Computed values

Formula; Space group; Functional; ħω_p [eV]; Root mean square (RMS) electron velocity on the Fermi surface [×10⁵ m/s]; Bulk resistivity × electron mean free path [×10⁻¹⁶ Ω m²]; ħω_p,min [eV]; ħω_p (max) [eV]; ρ0λ along the best axis [×10⁻¹⁶ Ω m²]
copper germanide Cu7Ge3; C2/m; DFT (r2SCAN); 7.02; 9.08; 9.40; 6.50; 7.34; 8.81
intermetallic Zr2Ti2In; I4/mmm; DFT (r2SCAN); 3.71; 3.19; 13.1; 3.36; 3.87; 10.9